First-principles data

| compound | symmetry | case | functional | remark | classical capture barrier from the configuration-coordinate curves (electron capture at charge -1) [eV] | Marcus capture barrier (electron capture at charge -1) [eV] |
|---|---|---|---|---|---|---|
| monoclinic HfO2 | P21/c | Cu on Hf's site, net spin 2 μB at charge -1 and 1 μB at charge -2, in a metastable form at charge -1 | HISS | such barriers missed their lab check, and real ones can be far lower | 1.72 | 1.76 |